According to Boltzmann equation in PBEsol, Ga4GeSb2Te [I-42m] (temperature: 300) (remark: without scattering by electrons) has an average lattice thermal conductivity at 300 K from the Boltzmann transport equation (PBEsol) of 11.82 W m⁻¹ K⁻¹, a phonon thermal conductivity κph in the direction where it is lowest, from the Boltzmann equation with the PBEsol functional at 300 K of 11.33 W m⁻¹ K⁻¹ and a ratio of highest to lowest directional lattice thermal conductivity at 300 K from the Boltzmann transport equation with PBEsol of 1.07.
According to r2SCAN meta-GGA, TmCo3Be2 [P6/mmm] has an average volume per atom of 12 Å³ per atom.
At the spin-polarised G0W0 from r2SCAN+U (with r2SCAN+U's spin-orbit coupling added) level, iron titanium trioxide (FeTiO3) [P-1] (start: r²SCAN+U) shows a separation between the conduction band edge and the lowest unoccupied d state (G0W0+SOC, r2SCAN+U starting point) of 0.00 eV.
At the r2SCAN, for the best-conducting or the mean polarisation level, MgZr3Co8 [R3m] (remark: above a zero of ε1 at 0.58 eV that is too damped to count) shows an energy ħω_pl of the lowest plasma resonance (highest-conductivity or mean polarisation) of 15.99 eV.